Simulation summary

formula	symmetry	theory	remark	result
In4GeSb2Te	I-4	DFT-r2SCAN	-	weighted surface energy of the Wulff shape 0.48 J m-2; fractional area of the dominant set of symmetry-equivalent faces on the Wulff polyhedron 63 %; flatness of the crystal's equilibrium form 1.028; degree of elongation of the equilibrium particle shape 1; sphericity (Wulff construction) 0.93; formation energy of a 5-nanometer particle -0.114 eV atom⁻¹
HfTaGe	I4/mmm	r2SCAN+rVV10	-	weighted surface energy of the Wulff shape 2.39 J m-2; flatness of the crystal's equilibrium form 1.09; degree of elongation of the equilibrium particle shape 1; sphericity (Wulff construction) 0.93; formation energy of a 5-nanometer particle -0.305 eV atom⁻¹
hexagonal Zr<sub>4</sub>MgC<sub>3</sub>	P6<sub>3</sub>/mmc	DFT-r2SCAN	-	weighted surface energy of the Wulff shape 1.63 J m-2; fractional area of the dominant set of symmetry-equivalent faces on the Wulff polyhedron 38.7 %; flatness of the crystal's equilibrium form 1.37; degree of elongation of the equilibrium particle shape 1; formation energy of a 5-nanometer particle -0.561 eV atom⁻¹
CrB-type YGe	Cmcm	DFT-r2SCAN	-	weighted surface energy of the Wulff shape 1.037 J m-2; fractional area of the dominant set of symmetry-equivalent faces on the Wulff polyhedron 64 %; flatness of the crystal's equilibrium form 1.11; degree of elongation of the equilibrium particle shape 1.03; sphericity (Wulff construction) 0.89; formation energy of a 5-nanometer particle -0.778 eV atom⁻¹
orthorhombic Bi<sub>2</sub>SnHg	Pmmn	DFT-PBEsol	-	weighted surface energy of the Wulff shape 0.403 J m-2; fractional area of the dominant set of symmetry-equivalent faces on the Wulff polyhedron 21 %; flatness of the crystal's equilibrium form 1.07; degree of elongation of the equilibrium particle shape 1; sphericity (Wulff construction) 0.94; formation energy of a 5-nanometer particle 0.129 eV atom⁻¹
Sr4PtO6	R-3c	DFT-r2SCAN	-	weighted surface energy of the Wulff shape 1.08 J m-2; fractional area of the dominant set of symmetry-equivalent faces on the Wulff polyhedron 53 %; flatness of the crystal's equilibrium form 1; degree of elongation of the equilibrium particle shape 1.51; sphericity (Wulff construction) 0.92; formation energy of a 5-nanometer particle -2.358 eV atom⁻¹
orthorhombic AlHf<sub>4</sub>N<sub>2</sub>	Cmcm	DFT-r2SCAN	-	weighted surface energy of the Wulff shape 1.95 J m-2; fractional area of the dominant set of symmetry-equivalent faces on the Wulff polyhedron 39.2 %; flatness of the crystal's equilibrium form 1; degree of elongation of the equilibrium particle shape 1.07; sphericity (Wulff construction) 0.92; formation energy of a 5-nanometer particle -0.989 eV atom⁻¹
tetragonal Nb<sub>3</sub>P	P4<sub>2</sub>/n	DFT-r2SCAN	-	weighted surface energy of the Wulff shape 2.25 J m-2; fractional area of the dominant set of symmetry-equivalent faces on the Wulff polyhedron 33 %; flatness of the crystal's equilibrium form 1; degree of elongation of the equilibrium particle shape 1.09; sphericity (Wulff construction) 0.96; formation energy of a 5-nanometer particle -0.438 eV atom⁻¹
monoclinic Ga<sub>2</sub>BaAs<sub>2</sub>	P2/m	r2SCAN+rVV10	-	weighted surface energy of the Wulff shape 0.56 J m-2; fractional area of the dominant set of symmetry-equivalent faces on the Wulff polyhedron 65 %; flatness of the crystal's equilibrium form 1.13; degree of elongation of the equilibrium particle shape 1.11; sphericity (Wulff construction) 0.818; formation energy of a 5-nanometer particle -0.658 eV atom⁻¹
monoclinic GaSiO<sub>3</sub>	C2/c	DFT-r2SCAN	with most of the surface rearranged	weighted surface energy of the Wulff shape 0.11 J m-2; fractional area of the dominant set of symmetry-equivalent faces on the Wulff polyhedron 56 %; flatness of the crystal's equilibrium form 2.43; degree of elongation of the equilibrium particle shape 1.2; sphericity (Wulff construction) 0.71; formation energy of a 5-nanometer particle -2.309 eV atom⁻¹
Tl2HfF6	P-3m1	DFT-r2SCAN	-	weighted surface energy of the Wulff shape 0.17 J m-2; fractional area of the dominant set of symmetry-equivalent faces on the Wulff polyhedron 47 %; flatness of the crystal's equilibrium form 1; degree of elongation of the equilibrium particle shape 1.15; sphericity (Wulff construction) 0.93; formation energy of a 5-nanometer particle -3.142 eV atom⁻¹
hexagonal Ir<sub>3</sub>YB<sub>2</sub>	P6/mmm	DFT (LDA)	-	weighted surface energy of the Wulff shape 2.34 J m-2; fractional area of the dominant set of symmetry-equivalent faces on the Wulff polyhedron 30 %; flatness of the crystal's equilibrium form 1.123; degree of elongation of the equilibrium particle shape 1; sphericity (Wulff construction) 0.96; formation energy of a 5-nanometer particle -0.467 eV atom⁻¹